Calculated properties

1. anatase TiO2 (I41/amd), Cu on Ti's site, charge 0, spin 3/2, about C2v symmetry, nucleus: O with 2 Ti at 1.92 Å and 1 Cu at 1.97 Å, 1.97 Å from the atom with the most spin: HSE06 (remark: a lower, rearranged state exists) isotropic ¹⁷O hyperfine coupling a -18.6 MHz, axial ¹⁷O hyperfine coupling b (A∥ = a + 2b) -12.0 MHz, net spin on the atom (in its Voronoi cell) 0.213 electrons, net s spin on the atom (in its PAW sphere) 0.008 electrons, net p spin on the atom (in its PAW sphere) 0.181 electrons
2. isolated system of one neutral beryllium atom and one neutral cesium atom, state: lowest found, energy reference: free atoms: scalar-relativistic r2SCAN (remark: not checked against measurements) interaction energy (2.6 Å apart) 0.372 eV, interaction energy (2.8 Å apart) 0.093 eV, interaction energy (3 Å apart) -0.038 eV, interaction energy (3.25 Å apart) -0.235 eV
3. trimethyl(pyrrolidino)silane adsorbed on dried amorphous SiO2, with strained, exposed Si and 1.4 free OH per nm², coverage 0.69 per nm², intact: RPBE-D3//r2SCAN+rVV10 (remark: the same calculation in r2SCAN+rVV10 missed its lab check; one small patch, and a learned potential made the glass; the surface is metastable, as it has a lower form) adsorption energy (negative if bound) -1.73 eV
4. Al (#225), shear plane (111), shear direction [1-10], remaining stresses zero: r²SCAN (remark: past the first instability in r2SCAN) true shear stress (at 17.5% shear strain) 4.69 GPa, true shear stress (at 18.6% shear strain) 4.74 GPa, true shear stress (at 21% shear strain) 4.62 GPa, true shear stress (at 24.5% shear strain) 3.89 GPa
5. the reaction SiH2Cl2* → SiH2Cl* + Cl* on Si-terminated C54-TiSi2(111) precovered with 10.3 Cl per nm², 1.36 nm² cell: rev-vdW-DF2 (remark: not checked against measurements; the surface itself rearranges; the layer rearranges into a lower form than its reference; an adsorbed state may be short-lived; the layer has a lower arrangement that the search missed; may include a further rebuilding of the surface) reaction energy (each species adsorbed separately) 0.16 eV
6. gaseous CH3CHN(CH2CH3)2: ωB97M-V//ωB97X-D3(BJ) (remark: not checked against measurements) adiabatic ionization energy 4.88 eV
7. elementary step MoF$_6$(ads) + Si(ads) → MoF$_5$(ads) + SiF(ads) on tetragonal MoSi$_2$(112) with Si termination: harmonic transition-state theory on rev-vdW-DF2 (remark: this method missed its lab check on barriers; the surface itself rearranges; a lower path, on which other bonds change too, may exist; only an estimate, as no saddle converged) log10 of the forward rate constant in s⁻¹ (200 °C, per site at unit coverages) -14.4, log10 of the forward rate constant in s⁻¹ (300 °C, per site at unit coverages) -9.9, log10 of the forward rate constant in s⁻¹ (400 °C, per site at unit coverages) -6.7, log10 of the backward rate constant in s⁻¹ (300 °C, per site at unit coverages) -13.6
8. the gas-phase oxidative addition Ru(acac)2(CO) + HCl → RuH(acac)2Cl(CO), acac: acetylacetonate: PW6B95-D3(BJ)//ωB97X-D3(BJ) (remark: the same calculation in ωB97M-V missed its lab check on activation energies) activation enthalpy at 298 K (from separated reactants, singlet path) 54.8 kJ/mol
9. M-phase (P21/c) HfO$_2$ (-111) film with 5 layers of metal ions and vacuum on both sides, with 2 NH in place of 2 O per face in a 44 Å² surface unit cell: r2SCAN+rVV10 (remark: not checked against measurements) surface stress along the cell's 6.69 Å edge (positive if tensile) 3.40 N/m, surface stress perpendicular to the cell's 6.69 Å edge (positive if tensile) 2.77 N/m, magnitude of the shear surface stress along the cell's 6.69 Å edge 0.08 N/m
10. N on O's site in amorphous In-Ga-Zn oxide (In:Ga:Zn = 4:2:3): DD-PBE0 (remark: a learned potential made the glass; not checked against measurements, and a related check on crystals missed; the sites that gave a value needn't be typical) standard deviation over sites of the reaction energy of filling the O vacancy (from ½N2, charge +2 when empty and -1 when filled, Fermi level at the conduction band minimum) 0.81 eV
11. gaseous Mo(EtCp)(CO), name: carbonyl(ethylcyclopentadienyl)molybdenum: ωB97X-D3(BJ) Hirshfeld charge on the Mo atom 0.40 e, Hirshfeld charge on the ethylcyclopentadienyl ligand -0.12 e, Hirshfeld charge on the carbonyl ligand -0.27 e, Hirshfeld spin population on the Mo atom 0.91, Hirshfeld spin population on the ethylcyclopentadienyl ligand 0.12, Hirshfeld spin population on the carbonyl ligand -0.03
12. sandwich of non-crystalline HfO$_2$ between TaN(001) slabs (oxygen content raised by 4.8 atoms per nm²), Ta atom (bonded to 3 O at 2.04 to 2.09 Å and 5 N at 2.09 to 2.52 Å; 0.5 Å outside the electrode's outer plane) in a stack: r2SCAN ΔSCF (remark: atoms' shifts narrowly missed their lab check; one small model of the interface; the stack has a lower, rebuilt form) difference of the Ta 4f binding energy from that of gaseous TaF5 (the solid's counted from the Fermi level, and the gas's from the vacuum level) -10.69 eV, core-level Ta 4f binding-energy shift (relative to the mean line inside the electrode) 1.17 eV
13. ZrO$_2$ in the tetragonal P42/nmc structure with Sr replacing 3.12% of the cations, charge-balanced by vacancies on 1.56% of the O sites, on a (001) polar-phase template at +1% epitaxial strain, in its own energetically favored orientation, one Zr$_{31}$SrO$_{63}$ quasirandom configuration: r2SCAN+rVV10 (remark: the tetragonal cell is distorted, and is tetragonal only on average) volume per cation site 34.68 Å³, mean in-plane stress (positive if tensile) 3.5 GPa
14. gaseous TiBr, name: titanium monobromide: ωB97M-V//ωB97X-D3(BJ) change in the cation's energy on relaxing from the neutral's geometry -0.05 eV, change in the anion's energy on relaxing from the neutral's geometry -0.06 eV
15. Si–O bond-breaking reaction of the SiO$_2$ model cluster Si(OH)$_2$F-OSiH$_3$ with HF and HCl in water, 1 M pre-complexed etchant, +3 explicit H2O, associative route: r2SCAN-D4/SMD//B3LYP-D4 (remark: this method missed its lab check; in ωB97M-V/SMD it lies below a neighboring minimum, so is no barrier from that side) Gibbs energy of the third transition state relative to the separated reactants (Si-O breaks, 25 °C) 31.4 kJ/mol
16. elementary step SiHCH$_2$CHCH$_2$* → CH$_2$CHCH$_2$* + SiH* on NiSi(111) with mixed Ni/Si termination: harmonic transition-state theory on optB88-vdW//rev-vdW-DF2 (remark: the same calculation in rev-vdW-DF2 missed its lab check on barriers; the surface itself rearranges) log10 of the forward rate constant in s⁻¹ (200 °C) 4.6, log10 of the forward rate constant in s⁻¹ (300 °C) 6.3, log10 of the forward rate constant in s⁻¹ (400 °C) 7.5
17. amorphous indium gallium oxide (In:Ga = 3:1 in atomic ratio) with interstitial hydrogen, charge +1 (hydroxyl), O–Ga bond length 2.12 Å, O–In 2.23 and 2.25 Å, H to next O 1.89 Å: r²SCAN (remark: a learned potential made the glass; this method's wavenumbers just missed their lab check) harmonic O-H stretch wavenumber 3323 cm-1, O-H bond length 0.989 Å, Bader charge of H 0.61 e
18. amorphous-phase Al$_2$O$_3$, reaction Al-O + HF → Al-F + H-O of one molecule with one Al-O bond, minimum over the sampled bonds of this type: r2SCAN on r2SCAN+rVV10 geometries (remark: the same calculation in r2SCAN+rVV10 missed its lab check on reaction energies; a learned potential made the glass; the search is unsure in glasses with a metal; the attacked bond doesn't fully break) reaction energy (from the free gas and the empty glass, negative if favourable) -1.38 eV
19. AlN, nearest-neighbor H$_{\mathrm{i}}$–H$_{\mathrm{i}}$ pair, in the q = 0 charge state: r²SCAN (remark: such values missed their lab check, which had only other elements) initial-state Al 2p binding-energy shift from the perfect crystal (mean over 3 atoms 1.9 Å from the defect's centre) 0.23 eV, initial-state Al 2p binding-energy shift from the perfect crystal (mean over 3 atoms 2.6 Å from the defect's centre) 0.10 eV, initial-state Al 2p binding-energy shift from the perfect crystal (mean over 2 atoms 3.7 Å from the defect's centre) -0.07 eV
20. bimolecular gas-phase exchange PtF₆ + AlCl₃ → PtClF₅ + AlCl₂F: PBE0-D3(BJ)//ωB97X-D3(BJ) (remark: not checked against measurements; strong spin-orbit coupling is left out) reaction enthalpy at 298 K -100.5 kJ/mol
21. an extra Ni atom in amorphous Si3N4, charge +2, Fermi level at mid-gap, mean over cells' lowest sites: r2SCAN+rVV10 on r2SCAN geometries (remark: not checked against measurements; a learned potential made the glass; the guest binds to a flaw of the glass in some cells) solution energy (against bulk Ni) 2.43 eV, solution energy (against a free Ni atom) -2.42 eV
22. IrCaSi$_3$ (#107), structure optimized with r2SCAN: LAK product ρλ of resistivity and mean free path (constant mean free path, along a) 17.2 ×10⁻¹⁶ Ω m², product ρλ of resistivity and mean free path (constant mean free path, along c) 13.2 ×10⁻¹⁶ Ω m², product ρλ of resistivity and mean free path (constant mean free path, from the conductivity's mean over directions) 15.6 ×10⁻¹⁶ Ω m²
23. amorphous-phase Si$_2$N$_2$O, reaction Si-O + HCl → Si-Cl + H-O of one molecule with one Si-O bond, minimum over the sampled bonds of this type: PBE0-D3(BJ) on r2SCAN+rVV10 geometries (remark: the same calculation in r2SCAN+rVV10 missed its lab check on reaction energies; a learned potential made the glass; the attacked bond doesn't fully break) reaction energy (from the free gas and the empty glass, negative if favourable) -0.40 eV
24. Al$_2$Cu (#140), Si in solid solution, rich conditions defined by equilibrium with the elemental solids or by vacancy formation energies falling to zero, other intermetallic or compound phases disregarded: PBEsol on r2SCAN geometries (remark: the same calculation in r2SCAN missed its lab check; this route is in doubt) equilibrium activation energy of diffusion by Al vacancies, from its most stable site (Cu-rich) 2.05 eV, equilibrium activation energy of diffusion by Al vacancies, from its most stable site (Al-rich) 2.40 eV